Relaxed structures from a DFT study of an adlayer of atomic N on Al-terminated Al3Ta(110)

They can include metastable forms and reference structures, such as a clean host or a free molecule. Learned potentials proposed many of the starting structures, and made any amorphous part.

A slab (Al66Ta18), relaxed in rev-vdW-DF2 with the first 48 atoms held:
84
Lattice="10.8783 0 0 -2.7196 12.8247 0 0 0 22.5" pbc="T T F"
Al 1.36 2.138 6
Al 4.079 2.138 6
Al 6.799 2.138 6
Al 9.518 2.138 6
Al -1.36 6.412 6
Al 1.36 6.412 6
Al 4.079 6.412 6
Al 6.799 6.412 6
Al -1.36 10.687 6
Al 1.36 10.687 6
Al 4.079 10.687 6
Al 6.799 10.687 6
Al 0 0 7.36
Ta 2.72 0 7.36
Al 5.439 0 7.36
Ta 8.159 0 7.36
Ta 0 4.275 7.36
Al 2.72 4.275 7.36
Ta 5.439 4.275 7.36
Al 8.159 4.275 7.36
Al 0 8.55 7.36
Ta 2.72 8.55 7.36
Al 5.439 8.55 7.36
Ta 8.159 8.55 7.36
Al 1.36 2.138 8.72
Al 4.079 2.138 8.72
Al 6.799 2.138 8.72
Al 9.518 2.138 8.72
Al -1.36 6.412 8.72
Al 1.36 6.412 8.72
Al 4.079 6.412 8.72
Al 6.799 6.412 8.72
Al -1.36 10.687 8.72
Al 1.36 10.687 8.72
Al 4.079 10.687 8.72
Al 6.799 10.687 8.72
Ta 0 0 10.079
Al 2.72 0 10.079
Ta 5.439 0 10.079
Al 8.159 0 10.079
Al 0 4.275 10.079
Ta 2.72 4.275 10.079
Al 5.439 4.275 10.079
Ta 8.159 4.275 10.079
Ta 0 8.55 10.079
Al 2.72 8.55 10.079
Ta 5.439 8.55 10.079
Al 8.159 8.55 10.079
Al 1.359 2.138 11.411
Al 4.078 2.138 11.413
Al 6.798 2.138 11.411
Al 9.517 2.138 11.412
Al -1.36 6.413 11.411
Al 1.36 6.413 11.412
Al 4.08 6.412 11.411
Al 6.799 6.412 11.413
Al -1.36 10.688 11.412
Al 1.359 10.688 11.411
Al 4.079 10.688 11.412
Al 6.798 10.687 11.411
Ta 2.72 0 12.789
Ta 8.159 0 12.789
Ta 0 4.275 12.789
Ta 5.439 4.275 12.789
Ta 2.72 8.55 12.789
Ta 8.159 8.55 12.789
Al 0 0 13.004
Al 5.439 0.002 13.004
Al 2.72 4.275 13.003
Al 8.159 4.274 13.004
Al 5.439 8.55 13.004
Al 0 8.55 13.004
Al 1.36 2.138 14.05
Al 9.519 2.138 14.05
Al -1.36 6.412 14.05
Al 1.36 6.413 14.05
Al 4.08 6.412 14.05
Al 6.799 6.412 14.05
Al -1.359 10.687 14.05
Al 1.36 10.688 14.05
Al 4.08 10.688 14.05
Al 6.799 10.688 14.05
Al 4.08 2.138 14.05
Al 6.8 2.138 14.051
